* a P vacancy near the interface of Al2O3 on In-terminated InP(001), 2.0 Å into the InP from interface 1, the upper cation-terminated (001) face of InP against Al2O3: HISS (remark: one site in one model; includes a wider rearrangement of the stack; the same calculation in HSE06 missed its lab check) transition level above valence band of InP (+3/+1) 0.14 eV, transition level above valence band of InP (+1/0) 1.42 eV, transition level above valence band of InP (0/-1) 1.54 eV
* GaAs (gallium arsenide), tungsten dopant on a gallium site, charge 0, spin 1/2, about D2d symmetry, nucleus: W with 4 As at 2.45 Å, part of the defect and with the most spin: PBEsol on HSE06 geometries (remark: transition-metal guests' couplings missed their lab check; the ground state is unsure; the orbital term is left out, and may be large; the isotropic part lacks core polarization) axial ¹⁸³W hyperfine coupling b (A∥ = a + 2b) 19.9 MHz